Calculated properties

Within r²SCAN+rVV10, a neutral nickel-on-niobium antisite (Ni_Nb) in NbNi2Al (P6_3/mmc) (32 atoms per supercell) is found to have a density of states within about 0.4 eV of the Fermi energy of 0.586 states/eV per atom.
Within r2SCAN meta-GGA, Mg2Zn4Se4STe (Cm) is found to have an electron effective mass of 0.17 mₑ.
An aluminum-on-niobium substitution (Al_Nb) (5-fold site) in gamma-Nb4N3 (I4/mmm) (substitution level 1/20) was studied in DFT (PBEsol), where its density of states within about 0.4 eV of the Fermi energy equals 0.402 states/eV per atom.
Sn2Cr3Se8 (C2/m) was studied in r2SCAN meta-GGA, where its length of lattice vector a equals 13.29 angstrom, its unit-cell parameter b equals 7.548 angstrom and its unit-cell edge length c equals 6.502 angstrom.
Within r2SCAN meta-GGA, a lanthanum-on-titanium substitution (La_Ti) in C11b Ti2Pd (substitution level 1/18) is found to have a density of states within about 0.4 eV of the Fermi energy of 0.766 states/eV per atom.
Within HISS, a (110)-oriented Rh5CuAl4 surface (P4/mmm) (film 4.2 angstroms in thickness) (remark: doubtful: it includes the strain energy of another functional's geometry) is found to have a γ_surf of 2.3 J/m2.
Neutral interstitial chlorine (Cl_i) in sodium manganese trichloride (R-3) (vs. pure elements, 30 atoms/cell) was studied in r²SCAN+rVV10, where its E_form equals 0.7 eV.
A neutral sodium vacancy (V_Na) in Na4TcO5 (I4) (30 atoms per supercell) was studied in r2SCAN meta-GGA, where its mean outward NN displacement Δr around the defect equals 0.128 angstrom and its greatest distance moved by any host atom equals 0.341 angstrom.